Calculated properties

Pd4Cu5 (space group Immm), neutral Cu-on-Pd antisite, 27-atom cell by DFT (LDA) -> DOS near EF (about ±0.4 eV) 0.522 states/eV per atom